At the r2SCAN level, an O atom (bonded to 2 In and 1 Ga at 1.82 to 2.34 Å) in non-crystalline In-Ga oxide of metal composition In:Ga = 1:1 (undefected host, quenched structure no. 6) (remark: such values missed their lab check; a learned potential made the glass) shows a ¹⁷O quadrupole coupling constant (C_Q) of 3.66 MHz and a quadrupole asymmetry parameter η of 0.83.
According to transition-state theory on RPBE with r²SCAN+rVV10's prefactor, a single Al adatom on Cu(100) under 1.5% of biaxial tension (remark: not checked against measurements) has a k_hop per path along the easiest direction (T = 25 °C) of 31000 s⁻¹, a k_hop per path along the easiest direction (T = 100 °C) of 1.5e+06 s⁻¹, a k_hop per path along the easiest direction (T = 250 °C) of 1.2e+08 s⁻¹ and a k_hop per path along the easiest direction (T = 400 °C) of 1.3e+09 s⁻¹.